{"compound": "Ni3S4", "space_group": "I41/amd", "system": "neutral Ni-on-S antisite, 28-atom cell", "method": "r²SCAN", "electronic density of states near the Fermi level (within about 0.4 eV) [states/eV per atom]": 0.483}
{"compound": "AuCrO2", "space_group": "R-3m", "method": "vdW-DF-C09", "maximum site-projected spin moment [Bohr magnetons]": 2.811}
{"compound": "RuNiSi2", "space_group": "P2_1", "method": "MACE-MPA-0+D3(BJ) (machine-learned potential)", "formation energy per atom [eV/atom]": -0.68}
{"compound": "Rb4B4Se9S3", "space_group": "P1", "method": "MS2", "remark": "doubtful: it includes the strain energy of another functional's geometry", "formation energy per atom [eV/atom]": -0.69}
{"compound": "cesium hexaiodozirconate", "space_group": "Fm-3m", "system": "Ta replacing Zr, 1 out of 4", "method": "PET-OMat-S (machine-learned potential)", "substitution energy E_sub [eV]": 2.85}
{"compound": "Ag", "system": "(111) film, about 12 Å thick, with Al for the outermost Ag", "method": "PBEsol", "WF [eV]": 4.32}
{"compound": "Ga2Al3P3As2", "space_group": "Cm", "system": "(010) slab, 3.9 Å thick layer", "method": "PBE", "valence band maximum below the vacuum level [eV]": 5.56}
{"compound": "HfVN2", "space_group": "P-6m2", "method": "PBEsol", "electronic density of states near the Fermi level (within about 0.2 eV) [states/eV per atom]": 0.444, "average band velocity magnitude at EF [10⁵ m/s]": 3.258}
{"compound": "MoSiC2", "space_group": "P6_3mc", "system": "Sb replacing Si, 1 out of 8", "method": "PBEsol", "remark": "doubtful: it includes the strain energy of another functional's geometry", "substitution energy E_sub [eV]": 2.90}
{"compound": "GeSb2Te4", "system": "sheet", "method": "PBEsol", "remark": "doubtful", "valence band maximum below the vacuum level [eV]": 4.52}
{"compound": "platinum disulphide", "space_group": "P-3m1", "system": "2D sheet, layer count 3", "method": "PBEsol", "reciprocal of the direction-averaged inverse hole effective mass [mₑ]": 0.838}
{"compound": "Ag4BrClI2", "space_group": "I4mm", "system": "2D sheet, thickness 1 layer", "method": "rVV10", "remark": "doubtful", "CBM depth below vacuum [eV]": 4.71}
{"compound": "HfSSe", "space_group": "P2_1/m", "system": "neutral Se-site vacancy, 24-atom supercell, referenced to the pure elements", "method": "optB88-vdW", "remark": "doubtful: it includes the strain energy of another functional's geometry", "formation enthalpy [eV]": 3.58}
{"compound": "ZrLiSiAs", "space_group": "P4/nmm", "method": "PBEsol", "electronic density of states near the Fermi level (within about 0.2 eV) [states/eV per atom]": 0.195}
{"compound": "thallium vanadium sulfide", "space_group": "I-43m", "system": "N replacing S, 1 out of 16", "method": "PBE", "remark": "doubtful: it includes the strain energy of another functional's geometry", "substitution energy E_sub [eV]": 2.67}
{"compound": "NiSi", "system": "(001) film, about 11 Å thick", "method": "PBEsol", "a-axis length [angstrom]": 3.353, "b [angstrom]": 5.117, "mean nearest-neighbour distance [angstrom]": 2.260, "vertical distance between the top and bottom atoms [angstrom]": 9.570}
{"compound": "rock-salt ZrN", "space_group": "Fm-3m", "system": "neutral H interstitial, 32-atom cell, N-rich", "method": "r²SCAN", "remark": "doubtful: it includes the strain energy of another functional's geometry", "formation enthalpy [eV]": 1.35}
{"compound": "TiNb3C2N2", "space_group": "P3m1", "method": "PET-OMAD-S (machine-learned potential)", "C44 [GPa]": 46.56, "Poisson's ratio νH in the Hill approximation": 0.328}
{"compound": "NbCo2Al", "space_group": "P4/mmm", "system": "neutral antisite Al on the Co sublattice, periodic cell with 32 atoms", "method": "rSCAN", "electronic density of states near the Fermi level (within about 0.4 eV) [states/eV per atom]": 0.635}
{"compound": "aurous bromide", "space_group": "P4_2/ncm", "system": "2D sheet, layer count 2", "method": "LDA", "CBM depth below vacuum [eV]": 3.66}
{"compound": "lithium aluminum disulfide", "space_group": "R3m", "system": "(11-20) slab, 3.8 Å thick layer", "method": "PBE", "CBM depth below vacuum [eV]": 2.91}
{"compound": "MoRu2Al", "space_group": "Fm-3m", "system": "Ga substituting for Al, 1 in 8", "method": "r²SCAN", "a-axis length [angstrom]": 6.085, "average of the 8 shortest interatomic distances from the doping site [angstrom]": 2.640, "relative variation of the volume per atom [%]": 0.082}
{"compound": "Sc2GaN3", "space_group": "P-3m1", "system": "Zr substituting for Sc, 1 in 8", "method": "SCAN", "remark": "doubtful: it includes the strain energy of another functional's geometry", "substitution energy E_sub [eV]": 0.62}
{"compound": "Pt2S2SeTe", "space_group": "P3m1", "system": "2D sheet, layer count 3", "method": "PBE", "remark": "doubtful", "WF [eV]": 5.34}